LDA (VWN) run on MnFePdNi9 (P4mm) finished: net moment = 0.9 μB per atom
GAM run on cubic ZrFeRu4 (F-43m), at the lattice parameters of ZrFeCo4 finished: net moment = 0.8 μB per atom
optB88-vdW run on NiAgIr6 (P4/mmm) finished: net moment = 0.3 μB per atom
DFT-r2SCAN run on tetragonal Ti2Co4CuRh (P4/mmm), P = 5 GPa (remark: doubtful) finished: net moment = 0.5 μB per atom
DFT-r2SCAN run on Mo4Fe (I4/m) finished: net moment = 0.5 μB per atom
DFT-PBEsol run on cubic Mn8O (Fm-3m) (remark: doubtful) finished: net moment = 0.1 μB per atom
OFR2 run on tetragonal CrCu5P (P4/mmm) (remark: not the ground state) finished: net moment = 0.6 μB per atom
DFT (LDA) run on CuNi5Zn2 (I4/mmm) finished: net moment = 0.0 μB per atom
DFT-r2SCAN run on orthorhombic CoNiRu6 (Cmmm), at the lattice parameters of CoNiCu6 finished: net moment = 0.8 μB per atom
BEEF-vdW run on Fe9Ge (C2/m), spins ferromagnetic finished: net moment = 2.0 μB per atom
DFT-r2SCAN run on NaFeSb2O6 (R3), on the lattice of NaFeBi2O6 finished: net moment = 0.5 μB per atom
DFT-r2SCAN run on Bi2RuAlO6 (R-3), +1% biaxial strain in the (0001) plane finished: net moment = 0.1 μB per atom